First-principles data

formula, case, theory, remark, result
HCOOH* → CHOH* + O* on Mo(110) already carrying 1.8 × 10¹⁴ CH2CHCHCH2/cm², periodic surface cell of 1.12 square nanometres, optB88-vdW//rev-vdW-DF2, "the same calculation in rev-vdW-DF2 missed its lab check on clean surfaces' barriers; the layer has a lower arrangement that the search missed; the barrier may be too high, as the path starts above the reactants' lowest state", "transition-state energy relative to the adsorbed reactant 0.42 eV; activation energy of the reverse reaction from the separately adsorbed products 1.53 eV; TS energy shift, covered minus clean surface, gas-referenced 0.09 eV"
reaction Ni(PF3)4* → Ni(PF3)3* + PF3* on the Al/Ni termination of NiAl(110) precovered by CH3 at 7.3 per nm², periodic surface cell of 1.64 square nanometres, RPBE//rev-vdW-DF2, "the reactant is unbound in this method, so this means little", transition-state energy relative to the adsorbed reactant 1.37 eV
the reaction Ir(EtCp)(cod)* → Ir(cod)* + (EtCp)* on Ir(211) precovered with 7.7 NH per nm², "1.82 nm² cell, cod: 1,5-cyclooctadiene", optB88-vdW//rev-vdW-DF2, the same calculation in rev-vdW-DF2 missed its lab check on clean surfaces' barriers; an adsorbed state may be short-lived; the saddle has no imaginary mode on a rigid slab; DFT didn't follow the whole path, transition-state energy relative to the adsorbed reactant 1.13 eV
O elimination from cyclo[C(CH2CH3)CH(O)CHCHCH]* to give (EtCp)* + O* on Rh(100), -, r²SCAN+rVV10//rev-vdW-DF2, the same calculation in rev-vdW-DF2 missed its lab check, transition-state energy relative to the adsorbed reactant 0.77 eV
reaction Ru(tmm)(CO)3* → Ru(tmm)(CO)2* + CO* on Al-terminated RuAl(100) precovered with 5.0 C2H5 per nm², "1.61 nm² cell, tmm: trimethylenemethane", RPBE//rev-vdW-DF2, "DFT didn't follow the whole path; the reactant is unbound in this method, so this means little", transition-state energy relative to the adsorbed reactant 4.51 eV
reaction (CH3)3CNH2* → CH3C(CH2)(CH3)NH2* + H* on Ru(0001) precovered with 1.3 hfac per nm², "1.59 nm² cell, hfac: hexafluoroacetylacetonate", optB88-vdW//rev-vdW-DF2, the same calculation in rev-vdW-DF2 missed its lab check on clean surfaces' barriers, transition-state energy relative to the adsorbed reactant 0.62 eV